Cu2MgSnS4 (I-42m), (001) surface; r²SCAN; surface energy: 0.36 J/m2
cubic GaAs, interstitial Cu; the study of a defect (r2SCAN, against HSE06's band edges); defect's formation energy in mid-gap, under the growth that favours it: 1.68 eV; mid-gap cost of interstitial Cu from its element: 1.68 eV
Mg7PdMo16O32 (I-42m); r2SCAN+U; bulk modulus: 155 GPa
Ti3N (R-3c), (11-23) surface; r²SCAN; adsorption energy of H by r2SCAN: -1.53 eV